Calculated properties

PbMg4Zn14Sn3Te2O32 (space group C2) / a calculation of effective masses (r2SCAN on HSE06's structure, without spin-orbit coupling) / minimum directional electron effective mass: 0.28 m_e / electron effective mass in the heaviest direction: 0.30 m_e / electron DOS mass: 0.29 m_e / CB to CB+1 separation ΔE at the CBM k-point: 1.83 eV / minimum energy separation to the next conduction band for states near the CBM: 1.71 eV / abs(E_c↑ − E_c↓): 0.00 eV
hexagonal Y2O2S / r²SCAN / minimum directional electron effective mass: 0.64 m_e / electron effective mass in the heaviest direction: 0.87 m_e / electron DOS mass: 1.10 m_e / CB to CB+1 separation ΔE at the CBM k-point: 2.36 eV / minimum energy separation to the next conduction band for states near the CBM: 2.03 eV / abs(E_c↑ − E_c↓): 0.00 eV
Ba8Bi8AtCl39 (space group P2) / r²SCAN / minimum directional electron effective mass: 0.17 m_e / CB to CB+1 separation ΔE at the CBM k-point: 0.07 eV / minimum energy separation to the next conduction band for states near the CBM: 0.07 eV / abs(E_c↑ − E_c↓): 0.00 eV / effective hole mass m_h* along the direction of smallest mass: 0.57 m_e / m_h* along the heaviest direction: 19.77 m_e
wurtzite BeTe / r²SCAN / minimum directional electron effective mass: 0.27 m_e / electron effective mass in the heaviest direction: 1.31 m_e / CB to CB+1 separation ΔE at the CBM k-point: 1.64 eV / minimum energy separation to the next conduction band for states near the CBM: 0.70 eV / abs(E_c↑ − E_c↓): 0.00 eV / effective hole mass m_h* along the direction of smallest mass: 0.52 m_e
ZnP2 (space group P4_12_12) / r²SCAN / minimum directional electron effective mass: 0.90 m_e / electron effective mass in the heaviest direction: 0.98 m_e / electron DOS mass: 1.61 m_e / CB to CB+1 separation ΔE at the CBM k-point: 0.16 eV / minimum energy separation to the next conduction band for states near the CBM: 0.03 eV / abs(E_c↑ − E_c↓): 0.00 eV
SrPr2Lu2O7 (space group P2_1) / r²SCAN / minimum directional electron effective mass: 0.84 m_e / electron effective mass in the heaviest direction: 4.64 m_e / CB to CB+1 separation ΔE at the CBM k-point: 0.49 eV / minimum energy separation to the next conduction band for states near the CBM: 0.04 eV / abs(E_c↑ − E_c↓): 0.00 eV / effective hole mass m_h* along the direction of smallest mass: 1.13 m_e
Ag2BeSiSe2S2 (space group Pc) / r2SCAN+rVV10 / minimum directional electron effective mass: 0.22 m_e / electron effective mass in the heaviest direction: 0.25 m_e / CB to CB+1 separation ΔE at the CBM k-point: 0.61 eV / minimum energy separation to the next conduction band for states near the CBM: 0.49 eV / abs(E_c↑ − E_c↓): 0.00 eV / effective hole mass m_h* along the direction of smallest mass: 0.42 m_e
Rb2K2Bi2Si2O7(CO3)2 (space group C2) / r²SCAN / minimum directional electron effective mass: 0.79 m_e / electron effective mass in the heaviest direction: 1.33 m_e / CB to CB+1 separation ΔE at the CBM k-point: 0.35 eV / minimum energy separation to the next conduction band for states near the CBM: 0.16 eV / abs(E_c↑ − E_c↓): 0.00 eV / effective hole mass m_h* along the direction of smallest mass: 2.12 m_e